According to r2SCAN+rVV10, gallium and vanadium co-doped tetragonal-phase HfO2 (P42/nmc), at 9.38% and 9.38% of cation sites, respectively (fully relaxed Hf26Ga3V3O64 supercell, one special quasi-random structure) (remark: the tetragonal cell is distorted, and is tetragonal only on average) has an effective coordination number (ECN) of Ga of 4.0, an average bond length lav of Ga of 1.875 angstrom, an effective coordination number (ECN) of Hf of 6.3, an average bond length lav of Hf of 2.113 angstrom, an effective coordination number (ECN) of V of 4.6 and an average bond length lav of V of 1.798 angstrom. At the r2SCAN+rVV10 level, layered hexagonal (held flat) GaN with Mg on 12.5% of the cation sites and Sn on 12.5% of the cation sites (stress-free, one quasi-random Ga36Mg6Sn6N48 cell) shows an effective coordination number (ECN) of Ga of 3.6, an average bond length lav of Ga of 1.957 angstrom, an effective coordination number (ECN) of Sn of 4.5, an average bond length lav of Sn of 2.086 angstrom, an effective coordination number (ECN) of Mg of 4.1 and an average bond length lav of Mg of 2.090 angstrom.